| formula | case | functional | remark | harmonic wavenumber [cm-1] | harmonic wavenumber with D in place of H [cm-1] |
|---|---|---|---|---|---|
| amorphous SiO₂ surface with 4.1 OH groups per nm² | band of the rock of CH3 bonded to C (mixed with the twist of CH2 bonded to C and Si; wag of CH2 bonded to C and Si; the higher in wavenumber of 2 such; one mode per cell) at the reacting site before the step O-H* + O-Si(nPr)Cl2* → (O)2Si(nPr)Cl* + HCl (earlier: Si(nPr)Cl3 binds at O-H and loses Cl as HCl), 1.5 nm² supercell | r²SCAN+rVV10 | such values missed their lab check in r2SCAN+rVV10; one small patch, and a learned potential made the glass | 1229 | 999 |